* hcp Sc in P63/mmc: SevenNet-0 (machine-learned potential) lowest q = 0 optical phonon frequency ν_opt (minus sign if imaginary) 84.19 cm-1
* SnZnSeTe in P4/mmm, tetragonal: LDA lowest q = 0 optical phonon frequency ν_opt (minus sign if imaginary) -95.85 cm-1
* InGaN2 in P3m1, trigonal, -0.75% biaxial strain in the (0001) plane: LDA lowest q = 0 optical phonon frequency ν_opt (minus sign if imaginary) 105.1 cm-1
* Sn2Ge3S5 in C2/m, monoclinic: MACE-MPA-0 (machine-learned potential) lowest q = 0 optical phonon frequency ν_opt (minus sign if imaginary) -66.45 cm-1
* Ga2AlSbAs2 in I-4m2: PBE lowest q = 0 optical phonon frequency ν_opt (minus sign if imaginary) 57.97 cm-1
* Ba2ScTaO6 in Amm2, orthorhombic: MACE-MPA-0 (machine-learned potential) lowest q = 0 optical phonon frequency ν_opt (minus sign if imaginary) 84.52 cm-1
* rutile tin(IV) oxide in P42/mnm, tetragonal, +1.5% biaxial strain in the (110) plane: PET-MAD-S 1.6+D3(BJ) (machine-learned potential) lowest q = 0 optical phonon frequency ν_opt (minus sign if imaginary) 127.1 cm-1
* wurtzite GaP in P63mc: r2SCAN+D3(BJ)-ATM lowest q = 0 optical phonon frequency ν_opt (minus sign if imaginary) 81.02 cm-1, mean high-frequency relative permittivity 9.147, directionally averaged long-wavelength refractive index 3.024; vs lab value: GaP (F-43m): refractive index = 3.45 (300 K); GaP (zincblende, F-43m): electronic permittivity = 9.11 (300 K, derived from refractive index data)
* GaAl4P5 in R3m: PET-OMat-S (machine-learned potential) lowest q = 0 optical phonon frequency ν_opt (minus sign if imaginary) 65.21 cm-1
* SnHfO4 in Cmmm, orthorhombic: PBEsol lowest q = 0 optical phonon frequency ν_opt (minus sign if imaginary) 118.0 cm-1
* germanium(II) iodide, freestanding sheet: r2SCAN lowest q = 0 optical phonon frequency ν_opt (minus sign if imaginary) 59.59 cm-1
* ZnCl2 in R-3m: PBE+D3(BJ) lowest q = 0 optical phonon frequency ν_opt (minus sign if imaginary) 119.6 cm-1, mean high-frequency relative permittivity 3.562